Computed values

Compound & Case & Method & Remark & Result \\
\hline
the reaction SiH4* → SiH3* + H* on Mo(110) precovered with 2.7 N(CH3)2 per nm² & 1.12 nm² cell & harmonic transition-state theory on r2SCAN+rVV10//rev-vdW-DF2 & the same calculation in rev-vdW-DF2 missed its lab check on clean surfaces' barriers & base-10 logarithm of the per-site reverse rate constant in s⁻¹ at 300 °C and unit coverages 8.0; log10 γ (reaction probability per gas-phase collision with the surface, no blocking by the layer, 300 °C) 0.0 \\
the reaction SiI3* → SiI2* + I* on Si-terminated hexagonal MoSi2(10-11) & - & harmonic transition-state theory on rev-vdW-DF2 & this method missed its lab check on barriers; the surface itself rearranges; further bonds break past the saddle & base-10 logarithm of the per-site reverse rate constant in s⁻¹ at 300 °C and unit coverages 6.2 \\
reaction HCl* + O* → OH* + Cl* on Al-terminated θ-CuAl2(001) precovered with 13.7 O per nm² & slab cell with a surface area of 1.46 nm² & harmonic transition-state theory on rev-vdW-DF2 & this method missed its lab check on clean surfaces' barriers; the surface itself rearranges; the layer rearranges into a lower form than its reference; the layer has a lower arrangement that the search missed; the saddle has no imaginary mode on a rigid slab; the layer rearranges into a higher form than its reference, and a lower one may exist; may include a further rebuilding of the surface; may be too fast, as any rise to the separated fragments isn't counted & base-10 logarithm of the per-site reverse rate constant in s⁻¹ at 300 °C and unit coverages -6.9 \\
reaction Ru(CH2CHCHCH2)(PhEt)* → Ru(CH2CHCHCH)(PhEt)* + H* on Ru(0001) & PhEt: ethylbenzene & harmonic transition-state theory on rev-vdW-DF2 & this method missed its lab check on barriers & base-10 logarithm of the per-site reverse rate constant in s⁻¹ at 300 °C and unit coverages 3.1 \\
surface step Al(CH$_3$)$_3$(ads) → Al(CH$_3$)$_2$(ads) + CH$_3$(ads) on Al/Sc-terminated Al$_3$Sc(111) with a preadsorbed Cl coverage of 8.6 nm⁻² & slab cell with a surface area of 1.16 nm² & harmonic transition-state theory on r2SCAN+rVV10//rev-vdW-DF2 & the same calculation in rev-vdW-DF2 missed its lab check on clean surfaces' barriers; the layer rearranges into a higher form than its reference, and a lower one may exist & base-10 logarithm of the per-site reverse rate constant in s⁻¹ at 300 °C and unit coverages -2.2 \\
the reaction AlH(CH3)2* → AlH(CH3)* + CH3* on Al-terminated Al3Ta(110) precovered with 17.9 Ta per nm² & 1.4 nm² cell & harmonic transition-state theory on RPBE//rev-vdW-DF2 & an adsorbed state may be short-lived; the barrier may be too high, as the path starts above the reactants' lowest state; further bonds break past the saddle & base-10 logarithm of the per-site reverse rate constant in s⁻¹ at 300 °C and unit coverages 4.2 \\
*Mo(NH3)(CO)5 → *Mo(CO)5 + *NH3 on β-Mo2N(001) (Mo/N-terminated) & - & harmonic transition-state theory on rev-vdW-DF2 & this method missed its lab check on barriers; the program warned about an electronic state; only an estimate, as no saddle converged; further bonds break past the saddle & base-10 logarithm of the per-site reverse rate constant in s⁻¹ at 300 °C and unit coverages -4.1 \\
surface step SiI$_3$N(C(CH$_3$)(NCH$_3$))(CH$_3$)* → SiI$_2$N(C(CH$_3$)(NCH$_3$))(CH$_3$)* + I* on the Sc/Si-terminated ScSi(010) surface (axes c < a < b) & - & harmonic transition-state theory on RPBE//rev-vdW-DF2 & it probably has a faster way to split; no saddle, as the path falls straight to the products; a reactant or product has no intact minimum; further bonds break past the saddle & base-10 logarithm of the per-site reverse rate constant in s⁻¹ at 300 °C and unit coverages -3.7 \\
elementary step CH$_3$CH$_2$I(ad) → CH$_3$CHI(ad) + H(ad) on acac-modified Ir(111) (ligand density 3.1 nm⁻²) & 1.61 nm² cell, acac: acetylacetonate & harmonic transition-state theory on rev-vdW-DF2 & this method missed its lab check on clean surfaces' barriers; the layer rearranges into a higher form than its reference, and a lower one may exist; the layer rearranges into a lower form than its reference; the layer has a lower arrangement that the search missed; the search may have missed a lower arrangement of the layer & base-10 logarithm of the per-site reverse rate constant in s⁻¹ at 300 °C and unit coverages 1.8 \\
elementary step RhCl(CO)(ads) → RhCl(ads) + CO(ads) on MnP-structured RhSi(011) (cell axes b < a < c) terminated by Si, at Si precoverage of 15.2 nm⁻² & slab cell with a surface area of 1.58 nm² & harmonic transition-state theory on rev-vdW-DF2 & this method missed its lab check on clean surfaces' barriers; the surface itself rearranges; the barrier may be too high, as the path starts above the reactants' lowest state & base-10 logarithm of the per-site reverse rate constant in s⁻¹ at 300 °C and unit coverages 8.3 \\
HI* + O* → OH* + I* on an Al-terminated NiAl(100) slab & - & harmonic transition-state theory on rev-vdW-DF2 & this method missed its lab check on barriers; probably too high; no saddle, as the path falls straight to the products & base-10 logarithm of the per-site reverse rate constant in s⁻¹ at 300 °C and unit coverages -2.2 \\
cleavage of SiH$_3$CH$_3$* into SiH$_2$CH$_3$* and H* on NiSi(111) with Ni/Si termination and 1.9 preadsorbed EtCp per nm² & slab cell with a surface area of 1.54 nm² & harmonic transition-state theory on RPBE//rev-vdW-DF2 & no saddle was found on the path & base-10 logarithm of the per-site reverse rate constant in s⁻¹ at 300 °C and unit coverages 1.4 \\